| crystal | space group | case | theory | remark | calculated widest gap near the Fermi level [eV] | net spin moment of the cell [μB] |
|---|---|---|---|---|---|---|
| Li4PbSe2I2 | P4/mmm, tetragonal | Pb_I⁰ defect (4-fold site), 36-atom supercell | HSEsol | doubtful | 0.275 | 1 |